Calculated properties

DFT-PBE run on ScPdGe (space group P-62m) finished: E_f = -0.93 eV per atom
DFT (r2SCAN) run on P2S8 (space group #1) finished: E_f = -0.07 eV per atom